DFT results

[DD-PBE0] interstitial molecular O₂ in amorphous indium gallium oxide (In:Ga = 1:1), at a void-edge site hosting molecular O₂ (S = 1) at q = 0, one O coordinated to In at 2.44 Å and the other to no metal (remark: a learned potential made the glass; not checked against measurements, and a related check on crystals missed; one site in one model): transition level below conduction band (0/-2) = 1.21 eV, transition level below conduction band (0/-1) = 1.54 eV, transition level below conduction band (-1/-2) = 0.88 eV